With r2SCAN, we obtain for a Zn atom (with a share of the trapped electrons; neighbours O at 2.02, 2.04 and 2.08 Å; nearest metal In at 2.63 Å; 2.39 Å from the defect) at interstitial H (charge -1; as a hydroxyl; nearest metals Ga at 2.2 Å, Zn at 2.4 Å, Ga at 2.4 Å, In at 2.9 Å and Ga at 3.0 Å) in non-crystalline InGaZnO₄ (remark: such values missed their lab check; a learned potential made the glass; metals trap two of the electrons, and in HSE06 such forms are almost never as stable as charge +1; includes a lasting rearrangement of the glass) a quadrupole coupling C_Q of ⁶⁷Zn of 47.0 MHz and a field-gradient asymmetry η of 0.11.